Calculated properties

| Formula | Symmetry | System | Theory | Remark | Result |
|---|---|---|---|---|---|
| amorphous HfO2 with 6.7 OH per nm² | - | reaction O-H* + SiMe(NMe2)3 → O-SiMe(NMe2)2* + HNMe2 (SiMe(NMe2)3 = tris(dimethylamino)(methyl)silane), 1.19 nm² cell, gas at 10 Pa | transition-state theory on ωB97M-V//r2SCAN+rVV10 | r2SCAN+rVV10 missed its lab check on sticking probabilities; one patch of a glass that a learned potential made | common logarithm of the net per-site reaction rate in s⁻¹ at 150 °C, competition from other reactions ignored -3.4; common logarithm of the net per-site reaction rate in s⁻¹ at 250 °C, competition from other reactions ignored -3.6; common logarithm of the net per-site reaction rate in s⁻¹ at 350 °C, competition from other reactions ignored -3.7; common logarithm of the net per-site reaction rate in s⁻¹ at 450 °C, competition from other reactions ignored -3.7 |
| Pt5HgP | P4/mmm, no. 123 | r2SCAN structure | r2SCAN + SOC | - | a-axis ρ₀λ figure of merit in the constant-mean-free-path approximation 16.3 ×10⁻¹⁶ Ω m²; ρ₀λ product along c (constant mean free path approximation) 19.5 ×10⁻¹⁶ Ω m²; ρ0λ from the directionally averaged conductivity in the constant-mean-free-path approximation 17.3 ×10⁻¹⁶ Ω m² |
| C54 TiSi2(001) with one adsorbed O atom per cell | - | 157 Å² surface cell, with a the shortest axis and c the longest | r²SCAN | the bare face reconstructs in this cell | avg. Si-O bond length, deposit–substrate 1.68 Å; avg. Ti-O bond length, deposit–substrate 1.88 Å |
| reaction Ti(CH3CH(CH3)O)(CH3C(CH3)O)* → Ti(CH3CH(CH3)O)* + CH3C(CH3)O* on N/Ti-terminated TiN(100) | - | - | optB88-vdW//rev-vdW-DF2 | the same calculation in rev-vdW-DF2 missed its lab check | Ea from the adsorbed reactant 2.60 eV |
| SnO2:As (P42/mnm, 6.25% of the Sn sublattice, [As] = 1.7×10²¹ cm⁻³) | - | periodic array of neutral dopants, at the undoped r2SCAN lattice, no spin-orbit coupling | LAK on r2SCAN geometries | the same calculation in HSE06 missed its lab check | calculated band gap change of the undoped host at the same electron concentration in a jellium background -0.004 eV; increase in the absorption threshold energy on adding the same number of electrons to the undoped host in jellium 1.777 eV; electron effective mass from the plasma frequency (undoped host in jellium, same n) 0.453 m₀; bare free-carrier plasmon energy of the impurity-free host with the same number of added electrons in jellium 2.29 eV |
| Mg in place of one Ir atom in the top plane of the stepped Ir(211) surface | - | - | BEEF-vdW on rescaled rev-vdW-DF2 geometries | the same calculation in rev-vdW-DF2 missed its lab check on pure metals | substitutional energy of Mg at the Ir site (μ_Mg and μ_Ir from the pure solids) -1.82 eV; segregation energy relative to the equivalent site 4.6 Å below the surface (negative if this site is favored) -1.32 eV |
| stepped (0001) surface of 4H-SiC (bilayer step height), all other surface sites capped by H | - | reaction SiH2(g) + CH3* → CH2(SiH3)* (insertion in a surface bond) at a surface C atom at a step's edge, a neighbouring C bears H, 2.62 nm² cell | HSE06-D3(BJ)//r2SCAN+rVV10 | not checked against measurements; a structure isn't fully relaxed | transition-state energy relative to the separated reactants 0.36 eV |
| Ta(CH3)3Cl2* → Ta(CH3)2Cl2* + CH3* on Al-terminated Al3Ta(110) | - | - | r2SCAN+rVV10//rev-vdW-DF2 | the same calculation in rev-vdW-DF2 missed its lab check; DFT didn't follow the whole path | apparent activation energy relative to the gas-phase reactant -0.17 eV |